Q: What does r2SCAN+rVV10 give for the reaction Si-CH3 + NH3 → Si-NH2 + CH4 of one molecule with one Si-CH3 bond in amorphous carbon-doped silicon oxide (SiCOH) with a methyl/Si molar ratio of two thirds (represented by Si27C18O45H54) (at one 1.84 Å bond picked as typical, with the attacked Si bonded to 3 O and 1 C, and the leaving C to 3 H and 1 Si at angles of 109°, 111° and 113° to the bond, with the molecule beside it, before it reacts) (remark: the glass is a bond-switching model)?
A: The Bader charge of the attacked Si is 3.15 e, the Bader charge of the leaving C is -0.78 e, the Bader charge of the molecule's N is -1.20 e and the Bader charge of the transferred H is 0.42 e.

Q: What does r2SCAN+rVV10 give for the reaction Si-H + H2 → Si-H + H2 of one molecule with one Si-H bond in hydrogenated amorphous silicon carbide (SiC:H) with 42% H (modelled as Si40C44H60) (at one 1.49 Å bond picked for a low transition state, with the attacked Si bonded to 1 H and 3 C, and the leaving H to 1 Si, in the product) (remark: the glass is a bond-switching model)?
A: The Bader charge of the attacked Si is 2.71 e and the Bader charge of the molecule's attacking H is -0.67 e.

Task: estimate the r2SCAN+rVV10 result for the reaction Si-C + H2S → Si-SH + H-C of one molecule with one Si-C bond in a-SiCN:H (39 at.% H, Si36N22C28H54) (at one 1.84 Å bond picked as typical, with the attacked Si bonded to 2 N and 2 C, and the leaving C to 2 H and 2 Si at angles of 106°, 113° and 114° to the bond, at the transition state) (remark: the glass is a bond-switching model).
Answer: Bader charge of the attacked Si 2.87 e, Bader charge of the leaving C -1.21 e, Bader charge of the molecule's S -0.50 e and Bader charge of the transferred H 0.10 e

Task: estimate the r2SCAN+rVV10 result for the reaction Si-N + CH3OH → Si-OCH3 + H-N of one molecule with one Si-N bond in Si44N62H26 model of a-SiN:H with 20% hydrogen content (at one 1.76 Å bond picked as typical, with the attacked Si bonded to 4 N, and the leaving N to 3 Si at angles of 120° and 122° to the bond, with the molecule beside it, before it reacts) (remark: the glass is a bond-switching model; other bonds change too).
Answer: Bader charge of the attacked Si 3.08 e, Bader charge of the leaving N -2.29 e, Bader charge of the molecule's O -1.25 e and Bader charge of the transferred H 0.64 e

Task: estimate the r2SCAN+rVV10 result for the reaction Si-O + HBr → Si-Br + H-O of one molecule with one Si-O bond in Si32P4O74 supercell representing PSG with Si/P = 8 (at one 1.63 Å bond picked for a low product, with the attacked Si bonded to 4 O, and the leaving O to 2 Si at an angle of 137° to the bond, before the molecule comes) (remark: the glass is a bond-switching model).
Answer: Bader charge of the attacked Si 3.26 e and Bader charge of the leaving O -1.63 e

Q: What does r2SCAN+rVV10 give for the reaction Si-O + HF → Si-F + H-O of one molecule with one Si-O bond in non-crystalline SiO2 (at one 1.63 Å bond picked as typical, with the attacked Si bonded to 4 O, and the leaving O to 2 Si at an angle of 128° to the bond, at the transition state) (remark: a learned potential made the glass)?
A: The Bader charge of the attacked Si is 3.26 e, the Bader charge of the leaving O is -1.56 e, the Bader charge of the molecule's F is -0.81 e and the Bader charge of the transferred H is 0.68 e.

Task: estimate the r2SCAN+rVV10 result for the reaction Si-N + H2O → Si-OH + H-N of one molecule with one Si-N bond in a-SiOCN (11 at.% H, Si40O40N18C10H14 supercell) (at one 1.76 Å bond picked as typical, with the attacked Si bonded to 2 O and 2 N, and the leaving N to 3 Si at angles of 119° and 124° to the bond, at the transition state) (remark: the glass is a bond-switching model).
Answer: Bader charge of the attacked Si 3.18 e, Bader charge of the leaving N -2.15 e, Bader charge of the molecule's O -1.41 e and Bader charge of the transferred H 0.56 e

Q: What does r2SCAN+rVV10 give for the reaction Si-F + HF → Si-F + HF of one molecule with one Si-F bond in 7 at.% F-doped silica glass (SiOF) modeled as Si36F8O68 (at one 1.58 Å bond picked for a low transition state, with the attacked Si bonded to F at 1.58, O at 1.60, O at 1.61 and O at 1.61 Å, and the leaving F to Si at 1.58 Å, the 1st of 2 such, with the molecule beside it, before it reacts) (remark: the glass is a bond-switching model)?
A: The Bader charge of the attacked Si is 3.28 e, the Bader charge of the leaving F is -0.85 e, the Bader charge of the molecule's F is -0.80 e and the Bader charge of the transferred H is 0.78 e.

Task: estimate the r2SCAN+rVV10 result for the reaction Si-C + HF → Si-F + H-C of one molecule with one Si-C bond in amorphous silicon oxycarbide with 9% C and no H (modelled as Si42C10O64) (at one 1.89 Å bond picked as typical, with the attacked Si bonded to 2 O and 2 C, and the leaving C to 4 Si at angles of 84°, 103° and 112° to the bond, in the product) (remark: the glass is a bond-switching model).
Answer: Bader charge of the attacked Si 3.11 e, Bader charge of the leaving C -2.00 e, Bader charge of the molecule's F -0.87 e and Bader charge of the transferred H 0.06 e

Q: What does r2SCAN+rVV10 give for the reaction Si-H + H2O → Si-OH + H2 of one molecule with one Si-H bond in silicon-rich hydrogenated amorphous silicon nitride (SiN:H) with 13% H (modelled as Si52N56H16) (at one 1.49 Å bond picked for a low transition state, with the attacked Si bonded to 1 H, 2 N and 1 Si, and the leaving H to 1 Si, at the transition state) (remark: the glass is a bond-switching model)?
A: The Bader charge of the attacked Si is 2.52 e, the Bader charge of the leaving H is -0.57 e, the Bader charge of the molecule's O is -1.33 e and the Bader charge of the transferred H is 0.49 e.

Q: What does r2SCAN+rVV10 give for the reaction Si-O + H2O → Si-OH + H-O of one molecule with one Si-O bond in amorphous organosilicate dielectric (SiCOH) with a CH2 bridge fraction of 0.25 (model composition Si32C16O48H32) (at one 1.63 Å bond picked as typical, with the attacked Si bonded to 4 O, and the leaving O to 2 Si at an angle of 144° to the bond, with the molecule beside it, before it reacts) (remark: the glass is a bond-switching model)?
A: The Bader charge of the attacked Si is 3.28 e, the Bader charge of the leaving O is -1.64 e, the Bader charge of the molecule's O is -1.24 e and the Bader charge of the transferred H is 0.62 e.

Q: What does r2SCAN+rVV10 give for the reaction Si-O + HF → Si-F + H-O of one molecule with one Si-O bond in x = 1.5 composition of a-SiOₓ modeled by Si44O66 (at one 1.66 Å bond picked for a low transition state, with the attacked Si bonded to 3 O and 1 Si, and the leaving O to 2 Si at an angle of 121° to the bond, with the molecule beside it, before it reacts) (remark: the glass is a bond-switching model)?
A: The Bader charge of the attacked Si is 2.24 e, the Bader charge of the leaving O is -1.63 e, the Bader charge of the molecule's F is -0.80 e and the Bader charge of the transferred H is 0.76 e.